{"compound": "Ne + Cs system (two neutral atoms in free space)", "system": "lowest electronic state found, head-on collision, by centre-of-mass energy", "method": "scalar-relativistic CCSD(T)", "remark": "not checked against measurements", "distance of closest approach (at 1000 eV) [Å]": 0.511}
{"compound": "a-Si3N4 slab terminated by NH2 (4.3 nm⁻²) and NH (4.3 nm⁻²)", "system": "reaction C4H7O2* + H2 → nPrCOOH + H* at a full inhibitor layer of butanoic acid (bound by nPrCOOH + NH2* → C4H7O2* + NH3; 4.3 per nm²), 1.16 nm² cell, gas at 10 Pa", "method": "transition-state theory on HSE06-D3(BJ)//r2SCAN+rVV10", "remark": "r2SCAN+rVV10 missed its lab check on layers' densities and losses; its edge-sharing tetrahedra may be unusually reactive; one patch of a glass that a learned potential made; the slab has a lower form", "Arrhenius activation energy of the reaction from the adsorbed state (250 °C) [eV]": 1.83, "log10 of the rate constant of the reaction from the adsorbed state in s⁻¹ (250 °C)": -7.7, "log10 of the reverse rate constant in s⁻¹ (250 °C)": -1.5, "Arrhenius activation energy of desorption of the gaseous product (250 °C) [eV]": 0.72, "log10 of the rate constant of desorption of the gaseous product in s⁻¹ (250 °C)": 10.7, "log10 of the reaction probability per collision (250 °C)": -20.3}
{"compound": "HCO3⁻ in aqueous solution", "system": "singlet, protonated at O; ligand, in any protonation state: carbonate", "method": "ωB97M-V/SMD//B3LYP-D4 with no outer waters", "intrinsic atomic orbital charge on the most negative donor atom [e]": -0.80, "intrinsic atomic orbital charge on the most positive H [e]": 0.414}
{"compound": "Ti adatom on Al-terminated Cmmm Al2Ti(001)", "system": "ideal cut, lowest-energy termination, with the a axis shorter than b", "method": "RPBE + transition-state theory with r2SCAN vibrations", "remark": "the same calculation in r2SCAN missed its lab check on pure metals' adatoms; its lowest form is Ti on Al's site plus Al adatom; uses lower magnetic states in which it wasn't relaxed; this ideal face wouldn't be stable in equilibrium", "log10 of the defect's own diffusion coefficient in cm²/s at 300 °C (along [100])": -10.7, "log10 of the surface mass-transport diffusivity δD in cm³/s at 100 °C (along [100], stoichiometric crystal)": -33.3, "log10 of the surface mass-transport diffusivity δD in cm³/s at 300 °C (along [100], stoichiometric crystal)": -24.9, "log10 of the surface mass-transport diffusivity δD in cm³/s at 400 °C (along [100], stoichiometric crystal)": -22.6}